Calculated properties

With transition-state theory with Eckart tunneling on PW6B95-D3(BJ)//ωB97X-D3(BJ), we obtain for the gas-phase reaction Pt(NH$_{2}$)F$_{5}$ + NH$_{3}$ → Pt(NH$_{2}$)$_{2}$F$_{4}$ + HF (remark: the same calculation in ωB97M-V missed its lab check on rates; needs a change of spin, so may be far slower; overstated, as the saddle lies below the reactants; a path in another spin may be far faster; strong spin-orbit coupling is left out) a decadic logarithm of the infinite-pressure rate coefficient in cm³ s⁻¹ molecule⁻¹ for the triplet route at 100 °C of -13.1, a decadic logarithm of the infinite-pressure rate coefficient in cm³ s⁻¹ molecule⁻¹ for the triplet route at 200 °C of -12.9, a decadic logarithm of the infinite-pressure rate coefficient in cm³ s⁻¹ molecule⁻¹ for the triplet route at 300 °C of -12.7 and a decadic logarithm of the infinite-pressure rate coefficient in cm³ s⁻¹ molecule⁻¹ for the triplet route at 400 °C of -12.6.

With transition-state theory with Eckart tunneling on PW6B95-D3(BJ)//ωB97X-D3(BJ), we obtain for the exchange reaction MoO$_{2}$F$_{2}$(g) + SiH$_{2}$I$_{2}$(g) → MoO$_{2}$FI(g) + SiH$_{2}$FI(g) (remark: not checked against measurements) a log₁₀[k$_{∞}$(100 °C)/(cm³ molec⁻¹ s⁻¹)] of -19.8, a log₁₀[k$_{∞}$(200 °C)/(cm³ molec⁻¹ s⁻¹)] of -18.8, a log₁₀[k$_{∞}$(300 °C)/(cm³ molec⁻¹ s⁻¹)] of -18.1 and a log₁₀[k$_{∞}$(400 °C)/(cm³ molec⁻¹ s⁻¹)] of -17.7.

Calculations on the gas-phase protolysis WCl2F4 + HCl → WCl3F3 + HF with transition-state theory with Eckart tunneling on PW6B95-D3(BJ)//ωB97X-D3(BJ) (remark: the same calculation in ωB97M-V missed its lab check on rates) yield a log₁₀[k$_{∞}$(100 °C)/(cm³ molec⁻¹ s⁻¹)] of -27.3, a log₁₀[k$_{∞}$(200 °C)/(cm³ molec⁻¹ s⁻¹)] of -24.3, a log₁₀[k$_{∞}$(300 °C)/(cm³ molec⁻¹ s⁻¹)] of -22.3 and a log₁₀[k$_{∞}$(400 °C)/(cm³ molec⁻¹ s⁻¹)] of -20.9.

Calculations on the gas-phase protonolysis of the hfac ligand of Rh(hfac)(CO)$_{2}$ by HI, forming RhI(CO)$_{2}$ and Hhfac (Hhfac: hexafluoroacetylacetone (enol), hfac: hexafluoroacetylacetonate) with transition-state theory with Eckart tunneling on ωB97M-V//ωB97X-D3(BJ) (remark: this method missed its lab check on rates) yield a log₁₀[k$_{∞}$(100 °C)/(cm³ molec⁻¹ s⁻¹)] of -21.6, a log₁₀[k$_{∞}$(200 °C)/(cm³ molec⁻¹ s⁻¹)] of -19.7, a log₁₀[k$_{∞}$(300 °C)/(cm³ molec⁻¹ s⁻¹)] of -18.5 and a log₁₀[k$_{∞}$(400 °C)/(cm³ molec⁻¹ s⁻¹)] of -17.6.

With transition-state theory with Eckart tunneling on CCSD(T)//ωB97X-D3(BJ), we obtain for vapor-phase SiCl$_{2}$ insertion into a bond of SiH(CH$_{3}$)$_{3}$ producing CH$_{3}$Si(CH$_{3}$)$_{2}$SiHCl$_{2}$ (remark: the same calculation in ωB97M-V missed its lab check on rates; may be far slower at low pressure) a log₁₀[k$_{∞}$(100 °C)/(cm³ molec⁻¹ s⁻¹)] of -22.3, a log₁₀[k$_{∞}$(200 °C)/(cm³ molec⁻¹ s⁻¹)] of -20.7, a log₁₀[k$_{∞}$(300 °C)/(cm³ molec⁻¹ s⁻¹)] of -19.6 and a log₁₀[k$_{∞}$(400 °C)/(cm³ molec⁻¹ s⁻¹)] of -18.8.

Calculations on the gas-phase protolysis Pt(MeCp)(CH3)3 + (CH3)2NNH2 → Pt(CH3N(CH3)NH)(MeCp)(CH3)2 + CH4 with transition-state theory with Eckart tunneling on ωB97M-V//ωB97X-D3(BJ) (remark: this method missed its lab check on rates) yield a log₁₀[k$_{∞}$(100 °C)/(cm³ molec⁻¹ s⁻¹)] of -43.1, a log₁₀[k$_{∞}$(200 °C)/(cm³ molec⁻¹ s⁻¹)] of -37.7, a log₁₀[k$_{∞}$(300 °C)/(cm³ molec⁻¹ s⁻¹)] of -33.9 and a log₁₀[k$_{∞}$(400 °C)/(cm³ molec⁻¹ s⁻¹)] of -31.3.

Calculations on the gas-phase reaction NbF$_{5}$ + CH$_{3}$SH → Nb(CH$_{3}$S)F$_{4}$ + HF with transition-state theory with Eckart tunneling on PBE0-D3(BJ)//ωB97X-D3(BJ) (remark: the same calculation in ωB97M-V missed its lab check on rates) yield a log₁₀[k$_{∞}$(100 °C)/(cm³ molec⁻¹ s⁻¹)] of -18.2, a log₁₀[k$_{∞}$(200 °C)/(cm³ molec⁻¹ s⁻¹)] of -17.3, a log₁₀[k$_{∞}$(300 °C)/(cm³ molec⁻¹ s⁻¹)] of -16.7 and a log₁₀[k$_{∞}$(400 °C)/(cm³ molec⁻¹ s⁻¹)] of -16.2.

Calculations on the bimolecular gas-phase abstraction step O + Ta(CH$_{3}$)$_{3}$Cl$_{2}$ → Ta(CH$_{2}$)(CH$_{3}$)$_{2}$Cl$_{2}$ + OH with transition-state theory with Eckart tunneling on CCSD(T)//ωB97X-D3(BJ) (remark: not checked against measurements; in ωB97M-V at 300 °C it's limited by collisions, so only an upper bound; overstated, as the saddle lies below the reactants; the pair may be trapped as a complex; its basis overbinds saddles with such heavy atoms, so the barrier is probably too low) yield a log₁₀[k$_{∞}$(100 °C)/(cm³ molec⁻¹ s⁻¹)] of -9.2, a log₁₀[k$_{∞}$(200 °C)/(cm³ molec⁻¹ s⁻¹)] of -9.2, a log₁₀[k$_{∞}$(300 °C)/(cm³ molec⁻¹ s⁻¹)] of -9.2 and a log₁₀[k$_{∞}$(400 °C)/(cm³ molec⁻¹ s⁻¹)] of -9.1.

With transition-state theory with Eckart tunneling on PBE0-D3(BJ)//ωB97X-D3(BJ) (ωB97X-V for some structures), we obtain for the gas-phase protolysis Ru(Me-amd)2(CO)2 + HN(CH3)2 → Ru(N(CH3)2)(Me-amd)(CO)2 + HMe-amd (HMe-amd: N,N'-dimethylacetamidine, Me-amd: N,N'-dimethylacetamidinate) (remark: the same calculation in ωB97M-V missed its lab check on rates; in ωB97M-V at 300 °C it's limited by the products' separation, so only an upper bound; overstated, as the saddle lies below the reactants) a log₁₀[k$_{∞}$(100 °C)/(cm³ molec⁻¹ s⁻¹)] of -23.5, a log₁₀[k$_{∞}$(200 °C)/(cm³ molec⁻¹ s⁻¹)] of -20.1, a log₁₀[k$_{∞}$(300 °C)/(cm³ molec⁻¹ s⁻¹)] of -17.9 and a log₁₀[k$_{∞}$(400 °C)/(cm³ molec⁻¹ s⁻¹)] of -16.3.

With transition-state theory with Eckart tunneling on CCSD(T)//ωB97X-D3(BJ), we obtain for the gas-phase reaction SiBrI$_{3}$ + HI → SiI$_{4}$ + HBr (remark: the same calculation in ωB97M-V missed its lab check on rates; its basis overbinds saddles with such heavy atoms, so the barrier is probably too low) a log₁₀[k$_{∞}$(100 °C)/(cm³ molec⁻¹ s⁻¹)] of -38.0, a log₁₀[k$_{∞}$(200 °C)/(cm³ molec⁻¹ s⁻¹)] of -32.8, a log₁₀[k$_{∞}$(300 °C)/(cm³ molec⁻¹ s⁻¹)] of -29.3 and a log₁₀[k$_{∞}$(400 °C)/(cm³ molec⁻¹ s⁻¹)] of -26.9.

Calculations on the gas-phase protolysis Ir(acac)(cod) + H$_{2}$O$_{2}$ → Ir(OOH)(cod) + Hacac (Hacac: acetylacetone (enol), acac: acetylacetonate, cod: 1,5-cyclooctadiene) with transition-state theory with Eckart tunneling on ωB97M-V//ωB97X-D3(BJ) (remark: this method missed its lab check on rates; in ωB97M-V at 300 °C it's limited by the products' separation, so only an upper bound; a species has a lower, rearranged form; a species is a high-lying singlet, not what would really form) yield a log₁₀[k$_{∞}$(100 °C)/(cm³ molec⁻¹ s⁻¹)] of -23.8, a log₁₀[k$_{∞}$(200 °C)/(cm³ molec⁻¹ s⁻¹)] of -20.4, a log₁₀[k$_{∞}$(300 °C)/(cm³ molec⁻¹ s⁻¹)] of -18.5 and a log₁₀[k$_{∞}$(400 °C)/(cm³ molec⁻¹ s⁻¹)] of -17.6.

With transition-state theory with Eckart tunneling on PW6B95-D3(BJ)//ωB97X-D3(BJ), we obtain for the gas-phase conversion of RuCl4 to Ru(SiCl3)Cl3 via silylation by SiHCl3 with release of HCl (remark: not checked against measurements; a ground state's spin is unsure) a log₁₀[k$_{∞}$(100 °C)/(cm³ molec⁻¹ s⁻¹)] of -28.5, a log₁₀[k$_{∞}$(200 °C)/(cm³ molec⁻¹ s⁻¹)] of -25.5, a log₁₀[k$_{∞}$(300 °C)/(cm³ molec⁻¹ s⁻¹)] of -23.6 and a log₁₀[k$_{∞}$(400 °C)/(cm³ molec⁻¹ s⁻¹)] of -22.1.